Sn₂SeTe, nanosheet
functional: rMS-RPBEl
remark: doubtful
electron effective mass: 0.09 mₑ

CuAu-type InGaP₂, ε_biax = +2.4% in the (001) plane, all other strains zero
functional: PBEsol+D3(BJ)
calculated band gap: 0.69 eV
lab value: unstrained Ga0.5In0.5P (alloy, F-43m): band gap = 1.85 eV (direct)

CuSbAs₂ (I-42d), -1.5% (001) biaxial strain
functional: DFT-PBEsol
average DOS within approximately ±0.2 eV of the Fermi level: 0.176 states/eV per atom
E_strained − E_unstrained: 2.856 meV per atom
⟨σ∥⟩ (tension positive): -1.263 GPa

MnPt₄Pd₃ (I4/mmm)
functional: revTPSS
net magnetic moment μ: 0.61 μB/atom